DFT results

- reduced-density amorphous InGaZnO4 (ρ = 5.53 g cm⁻³), O atom (neighbours Ga at 1.85 Å (which has 4 O), In at 2.07 Å (4 O), In at 2.16 Å (5 O); 2.84 Å from the defect) at an O vacancy (charge +2; the missing O was bonded to 1 In, 1 Ga and 1 Zn; nearest metals Ga at 1.8 Å, Zn at 1.8 Å, In at 2.2 Å, Zn at 2.8 Å and Zn at 3.3 Å), 1 eV broadening, energy scale calibrated to ZnO's measured peak: r2SCAN with a full core hole (remark: not checked against measurements; a learned potential made the glass) O K-edge absorption cross section at the 1st of 4 peaks 0.86 Mb, σ_peak (O K-edge, 2nd of 4 peaks) 0.87 Mb, σ_peak (O K-edge XAS, peak 3 of 4) 0.51 Mb, absolute height of the 4th of 4 oxygen K-edge XAS peaks 0.44 Mb
- benzene adsorbed on amorphous SiO2 with 4.1 OH per nm², coverage 0.69 per nm², intact: r2SCAN+rVV10 (remark: one small patch, and a learned potential made the glass; the surface is metastable, as it has a lower form) smallest interatomic distance between non-bonded adsorbate C and surface H atoms 2.35 angstrom